{"formula": "PdPtNi2V2", "sg": "Pmm2", "case": "biaxially strained by -1% in the (100) plane", "xc": "DFT-PBEsol", "remark": "without LO-TO splitting", "highest optical phonon frequency at Γ [cm-1]": 285}
{"formula": "27R-silicon carbide", "sg": "R3m", "case": "uniaxial strain ε = -1% along [0001]", "xc": "DFT-HSE06", "calculated lowest direct bandgap [eV]": 4.235, "measured": "unstrained SiC (3C, F-43m): smallest direct gap 6.0 eV (298 K)"}
{"formula": "monoclinic nickel diphosphide", "xc": "DFT-PBEsol", "remark": "without LO-TO splitting", "highest optical phonon frequency at Γ [cm-1]": 461}
{"formula": "aluminum niobate", "sg": "Cmmm", "xc": "DFT-r2SCAN", "atomic volume [Å³ per atom]": 10.3}